First-principles data

B2 YZn [Pm-3m], -2% biaxial strain in the (001) plane
functional: SevenNet-0 (machine-learned potential)
elastic strain energy: 5.025 meV atom⁻¹
mean in-plane normal stress in the tension-positive convention: -1.793 GPa